Simulation summary

1. orthorhombic LiAg3O2 in Ibam: DFT (r2SCAN) shear modulus of elasticity 21 GPa, tensile modulus 59 GPa
2. half-Heusler TiPtSn in F-43m: Boltzmann equation in r²SCAN off-diagonal share of the lattice thermal conductivity at 300 K from r2SCAN Boltzmann transport 0.44 %, highest-to-lowest directional ratio of lattice thermal conductivity κl at 300 K obtained by solving the BTE with r2SCAN force constants 1.00, κ_lat along the lowest-conductivity axis (T = 300 K, BTE, r²SCAN) 18.56 W/(m K), mean ratio of phonon line width to phonon frequency at 300 K (DFT-BTE, r2SCAN) 0.55 %, isotropic average of the lattice thermal conductivity tensor at 300 K (Boltzmann transport, r2SCAN meta-GGA) 18.56 W/(m K), r²SCAN κl,avg at T = 300 K and grain size d = 20 nm 3.88 W/(m K)
3. orthorhombic AlSiCN (100) in Pca2_1: DFT (r2SCAN) surface energy σ 2.47 J/m^2
4. cubic Cr2Ru in Fd-3m, gap: HSE06: Meep, on PBEsol reticle-induced offset in best focus between two pitches 15.6 nm, dense-line contrast of the mask 91.1 %
5. orthorhombic ZrRhCu in Cmcm: DFT (r2SCAN) atomic volume 16.1 Å³/atom
6. triclinic Zr3V4Fe2 in P-1: DFT (r2SCAN) atomic volume 16.0 Å³/atom
7. rhombohedral Mg3MoO6 in R3: hybrid DFT (HSE06) magnetization M 0.00 μB/atom
8. Sc2FeSi2 in C2/m: DFT (r2SCAN) atomic volume 16.5 Å³/atom